Calculated properties

ZnMnO2 (space group No. 26), -1% isotropic strain within the (001) plane by rigid-ion Morse (force field) -> volume 12.6 Å³/atom
GeSnO4 (space group No. 31) by rigid-ion Morse (force field) -> volume 10.6 Å³/atom
ScInSe3 (space group No. 194) by SevenNet-0 (machine-learned potential) -> volume 27.4 Å³/atom
AlInCdO4 (space group No. 160) by PBEsol -> volume 12.3 Å³/atom